Simulation summary

LiAl2O4H in No. 166 / r²SCAN / electronic part of the relative permittivity (εel) 2.88 / lowest zone-center optical phonon frequency -38 cm-1 / highest zone-centre vibrational frequency including the LO shift 2006 cm-1
GeSb4Te6I2 in C2221 / an independent-particle absorption spectrum (r²SCAN, shifted to HSE06's gap) / IPA birefringence Δn(0) in the static limit 0.700 / polarization anisotropy of the absorption onset 0.53 eV / static refractive index in the independent-particle approximation 4.63 / IPA optical dielectric constant 21.42 / theoretical maximum solar cell efficiency for a film 50 nm thick 11.6 % / computed energy of the absorption threshold above the fundamental gap 0.14 eV
BaGa4 in I4/mmm, spin-orbit: if heavy / r²SCAN / intrinsic (phonon-limited) resistivity along the easy transport direction at 300 K 17.73 micro-ohm cm / ratio of the largest to the smallest principal resistivity 2.15 / r2SCAN Ziman electron-phonon resistivity at 77 K, SOC-corrected where applicable 3.98 micro-ohm cm / (1/ρ)(dρ/dT) of the phonon-limited resistivity at 300 K in r2SCAN with any SOC correction 0.351 % per K / Drude relaxation time at 300 K (r2SCAN, with any spin-orbit correction) 10.0 fs / r²SCAN intraband plasma frequency with spin-orbit coupling correction, if any 4.76 eV
K3Na2AlGe2S8 in No. 1, temperature: 300 / Boltzmann equation in the hybrid HSE06 / average phonon linewidth-to-frequency ratio at 300 K from the Boltzmann transport equation with HSE06 10.55 %